| formula | space group | theory | computed band gap Eg [eV] |
|---|---|---|---|
| RuCo | P2/m | PW91 | 0.00 |